Simulation summary

Formula & Functional & First-neighbor distance to Cu at the foot of the step [Å] & Adatom Bader charge at the step's foot [e] & Hirshfeld local magnetic moment magnitude at the bottom of the step [Bohr magnetons] \\
\hline
isolated Pd adatom at the A step of stepped Cu(111) (square microfacet) & r2SCAN+rVV10 & 2.49 & -0.27 & 0.00 \\